Calculated properties

1. Sn2Ti2SSe7 (#156), ε_[11-20] = +2.4%, uniaxial: rev-vdW-DF2 lattice parameter a 3.699 Å, density ρ 5.289 g/cc, shortest Sn–neighbor distance in the first coordination shell 2.694 Å, d_max from Sn to its first coordination shell 2.715 Å, mean transverse normal strain -0.671 %
2. ScTaO4 (scandium orthotantalate) (#4): DFT-HSE06 calculated energy band gap 4.64 eV